Calculated properties

Crystal; Symmetry; Case; Method; Remark; Result; expt.
YPd4Cu2Si; R-3m, No. 166; -; PBEsol; -; computed band-gap energy 0.00 eV; -
chalcopyrite ZnSiAs2; I-42d, No. 122; (110)-plane biaxial strain: -2.4%; evGW0@r2SCAN; -; computed direct gap Eg,dir 1.463 eV; unstrained ZnSiAs2 (I-42d): smallest direct gap 2.12 eV (300 K, reflectance spectra)
alpha-WO3; P4/ncc, No. 130; under uniaxial strain of -1.5% in the [001] direction; PBEsol; -; uniaxial stress (tension positive) -3.393 GPa; -
GeP; R-3m, No. 166; at the lattice parameters of SiP; r2SCAN+rVV10; -; DOS within ~0.2 eV of EF 0.036 states/eV per atom; -
W3NbSe8; P-6m2, No. 187; -; r2SCAN; doubtful: it includes the strain energy of another functional's geometry; ΔHf -0.69 eV/atom; -
Cu3In2Sn; Amm2, No. 38; -; LDA; -; DOS within ~0.2 eV of EF 0.367 states/eV per atom; -
La3Ir7Pd2; R-3m; -; PBEsol; -; "DOS within ~0.4 eV of EF 0.825 states/eV per atom; G_VRH 62.50 GPa; aggregate Young's modulus Y (VRH) 169.9 GPa; elastic stiffness c11 295.1 GPa; elastic stiffness c12 183.6 GPa; elastic stiffness c13 132.7 GPa"; -
UGa; Cmmm, No. 65; relaxed from Cmcm; LDA; doubtful; magnetic moment 0.22 Bohr magnetons per atom; -
Co4IrPtNi2Al8; Fmm2, No. 42; at the lattice parameters of Ru4IrPtNi2Al8; r2SCAN; -; magnetic moment 0.25 Bohr magnetons per atom; -
LaKF4; P4/mmm; -; DD-r2SCANH; -; computed direct gap Eg,dir 12.33 eV; -
Sc2Cu9Ga; P4/mmm; -; r2SCAN; -; compression modulus 124 GPa; -
Fe3Ni; Immm; at 2 GPa; PBEsol; -; "unit-cell parameter a 2.876 Å; unit-cell edge length b 3.906 Å; cell length c 7.797 Å; ρ 8.576 g/cm3; mean nearest-neighbor separation 2.406 Å; shortest center-to-vertex distance in the Fe coordination polyhedron 2.400 Å"; -
Nb2MoIrO8; Imm2; -; PBEsol; -; ΔHf -2.10 eV/atom; -
V3Si5C8; P3m1, No. 156; -; PET-OMat-S (machine-learned potential); -; compression modulus 196 GPa; -
K2ScInO4; P-6m2; +1% biaxial strain in the (0001) plane; r2SCAN; doubtful; directionally averaged hole effective mass (harmonic mean) 1.317 m0; -
Ca2BiNbO6; C2/m, No. 12; -; HSE06; -; "shortest center-to-vertex distance in the Ca coordination polyhedron 2.329 Å; maximum first-shell Ca–neighbour separation r_max 2.412 Å"; -
Pd3PtNi6; Cm; Cm order with 41% unlike pairs; HSE06; doubtful: it includes the strain energy of another functional's geometry; ΔHf -0.25 eV/atom; -
VRh; P4/mmm, No. 123; -; WC; -; computed band-gap energy 0.00 eV; -
HfZr7C4P; R3m, No. 160; -; PBEsol; -; computed band-gap energy 0.00 eV; -
Y6Sb5S; C2/m; -; PET-MAD-S 1.6 (machine-learned potential); -; mean atomic volume 28.4 Å^3/atom; -
Ni4In3Sn2Sb; P3m1, No. 156; -; PET-OMat-S (machine-learned potential); without LO-TO splitting; maximum zone-center phonon frequency (no LO-TO splitting) 216 1/cm; -
Cs2HfO3; P21/c, No. 14; -; LDA; doubtful: it includes the strain energy of another functional's geometry; ΔHf -2.63 eV/atom; -
Ni2Pd4Cu3Sn3; P3m1, No. 156; at 6 GPa; r2SCAN; -; "unit-cell parameter a 4.318 Å; cell length c 10.60 Å; ρ 10.57 g/cm3; mean nearest-neighbor separation 2.558 Å; shortest center-to-vertex distance in the Pd coordination polyhedron 2.552 Å; maximum first-shell Pd–neighbour separation r_max 3.219 Å"; -
PdInF6; P-1, No. 2; under uniaxial strain of -2.4% in the [100] direction; r2SCAN; -; mean atomic volume 13.4 Å^3/atom; -